DFT results

PBEsol on r2SCAN+rVV10 geometries gives rutile TiO2 with 2 La for Ti and 1 O vacancy in 8 formula units (lowest arrangement found, (101) film clamped to the lattice of MoO2, space group P1, the ideal rutile cell's axes) (remark: this method missed its lab check; the rutile cell is probably only metastable; the rutile cell is partly reconstructed; for one orientation of the dopants) an a-axis high-frequency permittivity ε∞ of 5.07, an electronic dielectric constant ε∞ along b of 5.09 and an ε^∞_cc of 5.46.

PBEsol on r2SCAN+rVV10 geometries gives perovskite-structured BaSnO3 ((111) film at 0% biaxial strain, space group Pm-3m, pseudocubic axes a ≤ b ≤ c) (remark: this method missed its lab check) an a-axis high-frequency permittivity ε∞ of 4.95, an electronic dielectric constant ε∞ along b of 4.95 and an ε^∞_cc of 4.95.

PBEsol on r2SCAN+rVV10 geometries predicts that anatase TiO2 with 3 Ga for Ti and 3 Ta for Ti in 8 formula units (one quasi-random cell, stress-free, space group P1, the ideal anatase cell's axes a ≤ b) (remark: this method missed its lab check) has an a-axis high-frequency permittivity ε∞ of 5.00, an electronic dielectric constant ε∞ along b of 5.31 and an ε^∞_cc of 4.72.

DFT (LDA) predicts that perovskite-phase SrTiO3 with La occupying 1 of the Sr sites and Al occupying 1 of the Ti sites in 4 formula units ((001) thin film with -2% in-plane biaxial strain, most stable arrangement tested, P2 phase, a ≤ b in pseudocubic notation) (remark: the same calculation in PBEsol on the r2SCAN+rVV10 structure missed its lab check; for one orientation of the dopants) has an a-axis high-frequency permittivity ε∞ of 5.67, an electronic dielectric constant ε∞ along b of 5.80 and an ε^∞_cc of 5.66.

PBEsol on r2SCAN+rVV10 geometries predicts that rutile TiO2 with 3 Hf for Ti in 8 formula units (one quasi-random cell, stress-free, space group Imm2, the ideal rutile cell's axes a ≤ b) (remark: this method missed its lab check) has an a-axis high-frequency permittivity ε∞ of 5.95, an electronic dielectric constant ε∞ along b of 5.95 and an ε^∞_cc of 7.02.

PBEsol on r2SCAN+rVV10 geometries gives a perovskite (SrHfO3)_8 cell with Sc occupying 1 and Nb occupying 1 of the Hf positions (minimum-energy configuration among those sampled, fully optimized, P-1 symmetry, a ≤ b ≤ c in pseudocubic notation) (remark: this method missed its lab check) an a-axis high-frequency permittivity ε∞ of 4.56, an electronic dielectric constant ε∞ along b of 4.59 and an ε^∞_cc of 4.60.

PBEsol on r2SCAN+rVV10 geometries predicts that TiO2 in its anatase form (I41/amd phase under -3% (001) epitaxial strain, crystallographic axes of ideal anatase chosen so that a ≤ b) (remark: this method missed its lab check) has an a-axis high-frequency permittivity ε∞ of 6.77, an electronic dielectric constant ε∞ along b of 6.77 and an ε^∞_cc of 6.07.

DFT (LDA) gives a rutile (100) TiO2/HfO2 SL (2 and 1 cation planes in turn, stress-free, space group Pnn2, the ideal rutile cell's axes) (remark: the same calculation in PBEsol on the r2SCAN+rVV10 structure missed its lab check; the rutile cell can't hold a distortion that may lower it) an a-axis high-frequency permittivity ε∞ of 6.26, an electronic dielectric constant ε∞ along b of 6.34 and an ε^∞_cc of 6.96.

DFT (PBEsol) gives perovskite-structured CaTiO3 ((111) film at 0% biaxial strain, space group Pmn21, pseudocubic axes a ≤ b ≤ c) (remark: the same calculation in PBEsol on the r2SCAN+rVV10 structure missed its lab check) an a-axis high-frequency permittivity ε∞ of 6.26, an electronic dielectric constant ε∞ along b of 6.20 and an ε^∞_cc of 6.20.

DFT (LDA) predicts that Al-doped rutile TiO2 with 1 Al replacing Ti and 1 interstitial H per 8 formula units (most stable structure found, P1 symmetry, (110) film epitaxially constrained to IrO2, axes referred to ideal rutile with a ≤ b) (remark: the same calculation in PBEsol on the r2SCAN+rVV10 structure missed its lab check) has an a-axis high-frequency permittivity ε∞ of 6.55, an electronic dielectric constant ε∞ along b of 6.67 and an ε^∞_cc of 6.93.

DFT (PBEsol) predicts that TiO2 (anatase, 8 f.u.) with 4 of the Ti sites occupied by In and 2 of the O sites vacant (most stable configuration found, cell and ions fully relaxed, C2/m symmetry, ideal anatase axes (a ≤ b)) (remark: the same calculation in PBEsol on the r2SCAN+rVV10 structure missed its lab check; the anatase cell is partly reconstructed) has an a-axis high-frequency permittivity ε∞ of 4.42, an electronic dielectric constant ε∞ along b of 4.61 and an ε^∞_cc of 4.70.

DFT (LDA) predicts that an anatase cell of 8 TiO2 units in which erbium replaces 2 of the titanium atoms and 1 oxygen atom is missing (lowest in energy of the arrangements tried, cell shape and volume relaxed, space group P1, parent anatase cell axes with a ≤ b) (remark: the same calculation in PBEsol on the r2SCAN+rVV10 structure missed its lab check; the anatase cell is probably only metastable; the anatase cell is partly reconstructed) has an a-axis high-frequency permittivity ε∞ of 5.33, an electronic dielectric constant ε∞ along b of 5.20 and an ε^∞_cc of 5.39.

PBEsol on r2SCAN+rVV10 geometries gives anatase TiO2 with 2 V for Ti and 2 N for O in 8 formula units (lowest arrangement found, stress-free, space group P21, the ideal anatase cell's axes a ≤ b) (remark: this method missed its lab check) an a-axis high-frequency permittivity ε∞ of 7.42, an electronic dielectric constant ε∞ along b of 7.42 and an ε^∞_cc of 6.87.

DFT (LDA) predicts that rutile TiO2 with 2 Dy for Ti and 1 O vacancy in 8 formula units (lowest arrangement found, stress-free, space group Imm2, the ideal rutile cell's axes a ≤ b) (remark: the same calculation in PBEsol on the r2SCAN+rVV10 structure missed its lab check) has an a-axis high-frequency permittivity ε∞ of 5.44, an electronic dielectric constant ε∞ along b of 5.44 and an ε^∞_cc of 6.03.

PBEsol on r2SCAN+rVV10 geometries gives a perovskite BaTiO3 supercell of 8 formula units with 2 Ti replaced by Nb and 1 Ba removed (stress-free monoclinic Cm phase, most stable ordering found, pseudocubic frame with a ≤ b ≤ c) (remark: this method missed its lab check) an a-axis high-frequency permittivity ε∞ of 5.84, an electronic dielectric constant ε∞ along b of 5.84 and an ε^∞_cc of 5.88.

DFT (LDA) predicts that perovskite SrHfO3 (stress-free, space group Pnma, pseudocubic axes a ≤ b ≤ c) (remark: the same calculation in PBEsol on the r2SCAN+rVV10 structure missed its lab check) has an a-axis high-frequency permittivity ε∞ of 4.44, an electronic dielectric constant ε∞ along b of 4.47 and an ε^∞_cc of 4.47.